Calculated properties

Crystal, Space group, Functional, Result
CaLaIrGa, "Amm2, orthorhombic", r²SCAN, elastic constant (C11) 102 GPa; elastic constant (C12) 54.1 GPa; elastic constant (C13) 48.9 GPa; elastic constant (C22) 90.1 GPa; elastic constant (C23) 41.5 GPa; elastic constant (C33) 79.1 GPa
Fe2NbAl, "P4/mmm, tetragonal", r²SCAN, permittivity at 633 nm (ε1) 3.1; permittivity at 633 nm (ε2) 28
LiMnPu2O8, "Cmmm, orthorhombic", r2SCAN+U, quadrupole coupling size (Mn) 11.5 MHz; highest NQR line (Mn) 3.42 MHz
Ti10O13, "C2/m, monoclinic", r2SCAN+U, mean Bader basin volume (Ti) 8.4 Å³; mean Bader basin volume (O) 12.1 Å³
Pt9In2Sb, "P4/mmm, tetragonal", r²SCAN, states at the Fermi level 0.48 per eV per atom
La2Ni2Sn, C2/c, r²SCAN, mean Bader charge (La) 1.27 e; mean Bader charge (Ni) -0.81 e; mean Bader charge (Sn) -0.92 e
VCoSi, "P21/m, monoclinic", r²SCAN, formation energy -0.52 eV per atom
Y8SnGe3Te4, "R-3m, rhombohedral", r2SCAN+rVV10, interband ε2 (3 eV) 9.1; interband ε2 (5 eV) 9.8